Computed values

According to r²SCAN+rVV10, the (10-14) surface of Na2(N3)Cl (R-3m) has a valence band maximum below the vacuum level of 5.86 eV.
According to r²SCAN+rVV10, orthorhombic Cs6AuCd (Amm2) (remark: the magnetic order is undecided) has a net magnetic moment μ of 0.08 μB per atom.
At the r²SCAN level, tetragonal MnCu (P4/nmm) shows a direction-averaged CLTE at 300 K (full QHA with r2SCAN) of 16.2 ppm/K and a percentage of the positive CTE contribution offset by negative-Grüneisen modes at 300 K (r2SCAN) of 0.00 %.
According to PBEsol, the (107) surface of YGe2 (I41/amd) has a workfunction of 4.02 eV.
At the r²SCAN level, 3C-SiC (F-43m) shows a density ρ of 3.22 g/cm3, an energy relative to the most stable decomposition products of -299 meV atom⁻¹ and an atomization energy per atom of 6.44 eV atom⁻¹. Measurements on it find a density of 3.211 g/cm³ (3C) and a cohesive energy of 6.15 eV per atom (zincblende).
According to AMSET without the carriers' screening of phonons (r²SCAN's bands fitted to HSE06's, with spin-orbit coupling), rhombohedral thallium indium diselenide (TlInSe2) (R3m) (temperature: 300, bands: hse06, carriers: electrons, doping: 19) has an electron mobility at 300 K (AMSET) of 93 cm²/Vs, an electron drift mobility along the second-best axis at T = 300 K from AMSET of 76 cm²/Vs, a ratio of POP to total scattering rate for electrons in the pristine crystal at T = 300 K of 99 %, an electron POP scattering rate at 300 K (undoped crystal) of 73.5 per ps, a μ_e (n = 10¹⁹ cm⁻³, 300 K, AMSET) of 81 cm²/Vs and a σ (AMSET, n_e = 10¹⁹ cm⁻³, T = 300 K) of 131 S/cm. Experiment gives TlInSe2 (I4/mcm) an electron mobility of 225 cm²/(V s).
According to r²SCAN, the (100) surface of AlNbO4 (I41md) has a valence band maximum below the vacuum level of 7.82 eV.
At the HSE06 level, monoclinic silicon telluride (Si2Te3) (Cm) shows an enthalpy of formation of -0.14 eV atom⁻¹. Experiment gives Si2Te3 (P-31c) a formation enthalpy of -18.6 kcal/mol (298 K).
At the r²SCAN level, orthorhombic Be2BAsSe2 (Cmc21) (temperature: 300) shows a lattice thermal conductivity κ_L in the c direction at 300 K from the phonon BTE with the r2SCAN functional of 74.26 W/m-K.
At the r²SCAN level, the (21-31) face of hexagonal BaMg3Zn2 (P6/mmm) (remark: perhaps lowered by a distortion) shows a surface energy γ of 0.72 J/m2.
At the r²SCAN level, rhombohedral Gd3LuGe4O14 (R-3m) shows a lowest optical phonon frequency at Γ of 42 cm^-1.
At the r²SCAN+rVV10 level, triclinic LiZnTiWO6 (P-1) shows a shear elastic modulus of 55 GPa and a tensile modulus of 147 GPa.